Simulation summary

DFT (PBE) gives Pt3Al (space group P4/mbm) (remark: doubtful: the average over energy may be far from the value at the Fermi level itself, and can even change the other way) a density of states within about 0.4 eV of the Fermi level of 0.526 states/eV per atom.

DFT (PBEsol) gives CdAg3 (space group #194) (remark: doubtful) a density of states within about 0.4 eV of the Fermi level of 0.338 states/eV per atom.